Simulation summary

Sn on Si's site next to a vacancy of Si in diamond cubic Si (Fd-3m) (charge -1, spin 1/2, about C2h symmetry, nucleus: Si with 4 Si at 2.36 to 2.39 Å, 3.93 Å from the atom with the most spin, mean of 4 alike) was studied in HSE (remark: sensitive to the k-mesh; the isotropic part lacks core polarization), where its ²⁹Si isotropic hyperfine coupling constant equals -8.62 MHz and its ²⁹Si anisotropic hyperfine parameter b (with A∥ = a + 2b) equals -1.67 MHz.
Within r2SCAN+rVV10, the band of the P-H stretch of PH bonded to Ga, In and P (one mode per cell) at the reacting site before the step PH3(g) + H* → PH2* + H2(g) (at a surface P atom; with one H on each dimer) on H-covered In0.5Ga0.5P(001)-2×2 (simulation cell of 1.3 nm²) is found to have a harmonic frequency ω of 2398 cm^-1, an anharmonic frequency (Morse estimate) of 2305 cm^-1 and a harmonic band position after H → D exchange of 1723 cm^-1.
Within rev-vdW-DF2, the loss of one F atom from adsorbed SiFCH3 to the Mo(110) surface, leaving SiCH3* and F* (remark: not checked against measurements) is found to have a reaction energy with each species adsorbed separately of -0.54 eV.
the gas-phase dissociative electron attachment e⁻ + GaMe(Me-amd) → Ga(Me-amd) + CH3⁻ (Me-amd: N,N'-dimethylacetamidinato) was studied in r2SCAN-D4//ωB97X-D3(BJ) (remark: not checked against measurements), where its thermochemical onset at 0 K equals 1.43 eV.